crystal, symmetry, case, theory, remark, result
LaScAl2O6, R32, -, r2SCAN+D3(BJ)-ATM, -, enthalpy of formation -3.53 eV atom⁻¹
ordered Sn0.5Ge0.5O2, #65, (001) in-plane biaxial strain of +1%, TPSS, without LO-TO splitting, maximum zone-center phonon frequency (no LO-TO splitting) 762 1/cm
TiSiO4, F-43m, started as I-4, PBE+U, -, total-energy difference E − E_F-43m 0.00 meV atom⁻¹
HfSe6Te2W3, #156, -, PBE+D3(BJ), -, enthalpy of formation -0.54 eV atom⁻¹